Calculations on Ba₂InSn (space group P2₁/m, No. 11) with r2SCAN yield an average partial charge on barium by Bader partitioning of 1.19 e, an average partial charge on indium by Bader partitioning of -0.94 e and an average partial charge on tin by Bader partitioning of -1.45 e. Calculations on Zn3Ga2Al3 (space group Cmcm) with r2SCAN yield an average partial charge on zinc by Bader partitioning of -0.33 e, an average partial charge on gallium by Bader partitioning of -0.54 e and an average partial charge on aluminum by Bader partitioning of 0.69 e. Calculations on Sc₅MgRu₄ (space group P4/mmm, No. 123) with r2SCAN yield an average partial charge on scandium by Bader partitioning of 1.43 e, an average partial charge on magnesium by Bader partitioning of -0.05 e and an average partial charge on ruthenium by Bader partitioning of -1.78 e. With r2SCAN, we obtain for CaRu₂AsP (space group I4mm, No. 107) an average partial charge on calcium by Bader partitioning of 1.43 e, an average partial charge on ruthenium by Bader partitioning of -0.28 e, an average partial charge on arsenic by Bader partitioning of -0.40 e and an average partial charge on phosphorus by Bader partitioning of -0.46 e. With r2SCAN, we obtain for La₃Ag₄Al₄ (space group Immm, No. 71) an average partial charge on lanthanum by Bader partitioning of 1.47 e, an average partial charge on silver by Bader partitioning of -1.39 e and an average partial charge on aluminum by Bader partitioning of 0.29 e. Calculations on MnCoAs₂ (space group Pnnm, No. 58) with r2SCAN yield an average partial charge on manganese by Bader partitioning of 0.86 e, an average partial charge on cobalt by Bader partitioning of 0.27 e and an average partial charge on arsenic by Bader partitioning of -0.57 e. With r2SCAN, we obtain for Rb₃Nd₂TbO₆ (space group C2/m, No. 12) an average partial charge on rubidium by Bader partitioning of 0.80 e, an average partial charge on neodymium by Bader partitioning of 2.11 e, an average partial charge on terbium by Bader partitioning of 2.12 e and an average partial charge on oxygen by Bader partitioning of -1.46 e. Calculations on MnAu3Zn5 (space group P63/mcm) with r2SCAN yield an average partial charge on manganese by Bader partitioning of 0.74 e, an average partial charge on gold by Bader partitioning of -0.95 e and an average partial charge on zinc by Bader partitioning of 0.42 e. With r2SCAN, we obtain for anglesite (lead sulphate) an average partial charge on lead by Bader partitioning of 1.62 e, an average partial charge on sulfur by Bader partitioning of 4.06 e and an average partial charge on oxygen by Bader partitioning of -1.42 e. With r2SCAN+rVV10, we obtain for PuSeI (space group Pmmn, No. 59) an average partial charge on plutonium by Bader partitioning of 1.75 e, an average partial charge on selenium by Bader partitioning of -1.16 e and an average partial charge on iodine by Bader partitioning of -0.60 e. Calculations on CuNiFeF₆ (space group P4₂nm, No. 102) with r2SCAN+U yield an average partial charge on copper by Bader partitioning of 1.36 e, an average partial charge on nickel by Bader partitioning of 1.51 e, an average partial charge on iron by Bader partitioning of 1.70 e and an average partial charge on fluorine by Bader partitioning of -0.76 e. Calculations on Y₆AgIn₂ (space group P4₂/mnm, No. 136) with r2SCAN yield an average partial charge on yttrium by Bader partitioning of 1.05 e, an average partial charge on silver by Bader partitioning of -1.71 e and an average partial charge on indium by Bader partitioning of -2.20 e.